Within DFT-PBEsol, the (110) surface plane of intermetallic MgSc2Hf [P4/mmm] (t_film = 11.3 Å) is found to have an electronic DOS in a window of about ±0.2 eV centered on the Fermi energy of 1.426 states/eV per atom.